Computed values

[DFT (PBE)] cubic MgScAgTl (space group F-43m): calculated density = 7.499 g/cm³, mean NN distance = 3.016 Å, a = 6.965 Å, average Sc-site bond length (8 nearest neighbors) = 3.016 Å
[PBE+D3(BJ)] trigonal VSnTe₄ (space group P3m1), spins alternating (10-10) planes: calculated density = 6.818 g/cm³, mean NN distance = 2.830 Å
[DFT (PBE)] rhombohedral ZrWN₂ (space group R-3m): calculated density = 11.34 g/cm³, mean NN distance = 2.215 Å, a = 3.181 Å, lattice parameter c = 15.20 Å, average W-site bond length (6 nearest neighbors) = 2.198 Å
[DFT (PBEsol)] cubic Tl₄SnS₄ (space group P-43m): calculated density = 6.880 g/cm³, mean NN distance = 2.747 Å, a = 6.357 Å, average Tl-site bond length (7 nearest neighbors) = 3.246 Å [measured: Tl4SnS4 (P21/c): density 6.9 g/cm³]
[DFT-LDA] layered lithium titanium disulfide (space group P-3m1): calculated density = 3.352 g/cm³, mean NN distance = 2.440 Å, a = 3.349 Å, lattice parameter c = 6.066 Å, average Ti-site bond length (6 nearest neighbors) = 2.422 Å [measured: a = 3.455, c = 6.195 Å]
[PBE+D3(BJ)] monoclinic ordered GaTe₀.₅Se₀.₅ (space group Cm): calculated density = 5.267 g/cm³, mean NN distance = 2.506 Å, a = 20.37 Å, unit-cell parameter b = 3.936 Å, lattice parameter c = 8.444 Å, β (conventional cell) = 104.8 degrees
[DFT (PBEsol)] rhombohedral ordered Si₀.₁Ge₀.₉ (space group R3m): calculated density = 5.030 g/cm³, mean NN distance = 2.437 Å, a = 3.993 Å, lattice parameter c = 48.89 Å, average Si-site bond length (4 nearest neighbors) = 2.422 Å
[DFT (PBE)] rhombohedral GaAlO₃ (space group R-3c): calculated density = 5.046 g/cm³, mean NN distance = 1.861 Å, a = 4.996 Å, lattice parameter c = 13.22 Å, average Ga-site bond length (12 nearest neighbors) = 2.589 Å
[DFT (PBEsol)] orthorhombic CuTaO₃ (space group Cmcm): calculated density = 6.519 g/cm³, mean NN distance = 1.896 Å, a = 7.279 Å, unit-cell parameter b = 7.472 Å, lattice parameter c = 5.479 Å, average Cu-site bond length (4 nearest neighbors) = 2.123 Å
[DFT-LDA] orthorhombic SrPbTiSnO₆ (space group Pmm2): calculated density = 7.402 g/cm³, mean NN distance = 2.046 Å, a = 5.557 Å, unit-cell parameter b = 5.566 Å, lattice parameter c = 4.043 Å, average Pb-site bond length (12 nearest neighbors) = 2.836 Å
[PBE+D3(BJ)] trigonal Nb₂S₂SeTe (space group P3m1): calculated density = 6.079 g/cm³, mean NN distance = 2.563 Å, a = 3.396 Å, lattice parameter c = 12.49 Å, average Nb-site bond length (6 nearest neighbors) = 2.583 Å
[DFT (PBE)] rhombohedral K₂TaNbO₆ (space group R3m): calculated density = 5.622 g/cm³, mean NN distance = 2.099 Å, a = 5.715 Å, lattice parameter c = 14.04 Å, average K-site bond length (6 nearest neighbors) = 2.826 Å